Crystal & Symmetry & Case & Theory & Remark & Substitution energy [eV] \\
\hline
Hf8C3N2 & C2/m & S substituting for C (site 2 of 2), 1 in 6 & rev-vdW-DF2 & doubtful: it includes the strain energy of another functional's geometry & 0.59 \\
BiNiLaBaO$_6$ & Cm & $\mathrm{Mo_{Bi}}$ center, 1/4 substitution & r²SCAN & doubtful: the cells may be in different spin or electronic states, so their differences needn't come from the stated change & -6.45 \\
CuPdPt$_2$Sc$_4$ & R$\bar{3}$m & $\mathrm{Ga_{Pt}}$ center, 1/8 substitution & r2SCAN+rVV10+SOC & doubtful: it includes the strain energy of another functional's geometry & 1.20 \\
Hf$_2$Ge & P$\bar{6}$2m & $\mathrm{Zr_{Hf}}$ center (11-fold site), 1/18 substitution & r2SCAN+SOC & doubtful: it includes the strain energy of another functional's geometry & -0.29 \\
Ga$_3$In$_3$As$_2$Sb$_4$ & Pmm2 & $\mathrm{Al_{Ga}}$ center (site 1 of 3), 1/6 substitution & PET-OMAD-S+D3(BJ) (machine-learned potential) & - & 0.08 \\
Cu3Au-type Ir$_3$Ti & - & $\mathrm{In_{Ir}}$ center, 1/24 substitution & r²SCAN & - & 0.77 \\
K2TaRuO6 & Fm-3m & titanium at the tantalum position (Ti_Ta), 1 out of 4 & TM & not the ground state; doubtful: it includes the strain energy of another functional's geometry & 0.99 \\
ordered In$_{0.625}$Ga$_{0.375}$Sb & P1 & $\mathrm{Si_{Ga}}$ center (site 3 of 3), 1/6 substitution & LDA & doubtful: it includes the strain energy of another functional's geometry & 1.12 \\
wurtz-kesterite SnZnLi$_2$Se$_4$ & - & $\mathrm{Na_{Li}}$ center (site 1 of 2), 1/8 substitution & vdW-DF & doubtful: it includes the strain energy of another functional's geometry & 0.28 \\
NiBa$_3$O$_4$ & R$\bar{3}$c & $\mathrm{Se_{Ni}}$ center, 1/4 substitution & GGA-PBEsol & - & 0.49 \\
Ba2As & I4/mmm & Pb substituting for As, 1 in 10 & r²SCAN & - & 1.30 \\
Al$_3$Ta$_4$ & P6/mmm & vanadium substituting for tantalum (8-fold site), 1/16 substitution & MACE-MPA-0 (machine-learned potential) & - & 0.01 \\
ZnCdMgO$_3$ & C2/m & $\mathrm{Ca_{Mg}}$ center, 1/6 substitution & r²SCAN & - & -0.67 \\
CdSrRb$_2$As$_2$ & P$\bar{4}$m2 & $\mathrm{Ga_{Cd}}$ center, 1/4 substitution & GGA-PBEsol & - & 0.60 \\
AmSb & R$\bar{3}$m & $\mathrm{Pb_{Sb}}$ center, 1/14 substitution & LDA & - & 1.40 \\
L12 SnPd$_3$ & - & $\mathrm{Ca_{Pd}}$ center, 1/24 substitution & HSE & doubtful & 0.09 \\